Computed values

Compound & Space group & Theory & Result \\
\hline
Rb$_2$SnO$_2$ & #2 & an optimally tuned hybrid (PBE-based, with a spin-orbit correction) & offset of the lowest direct gap above the band gap, calculated with the optimally tuned hybrid 0.00 eV \\
Ca$_3$AlN$_3$ & #14 & an optimally tuned hybrid (PBE-based) & offset of the lowest direct gap above the band gap, calculated with the optimally tuned hybrid 0.13 eV; tuned fraction of short-range exact exchange 19.3 %; spread Ω of the Wannier function used in the optimal tuning 2.07 Å² \\
Li$_2$CdGeS$_4$ & #31 & an optimally tuned hybrid (PBE-based, with a spin-orbit correction) & offset of the lowest direct gap above the band gap, calculated with the optimally tuned hybrid 0.00 eV \\
LaAgZnAs$_2$ & #156 & an optimally tuned hybrid (PBE-based, with a spin-orbit correction) & offset of the lowest direct gap above the band gap, calculated with the optimally tuned hybrid 0.00 eV \\
Th2S3-type Ti2O3 & Pnma & an optimally tuned hybrid (PBE-based) & offset of the lowest direct gap above the band gap, calculated with the optimally tuned hybrid 0.09 eV; tuned fraction of short-range exact exchange 4.2 %; spread Ω of the Wannier function used in the optimal tuning 5.24 Å² \\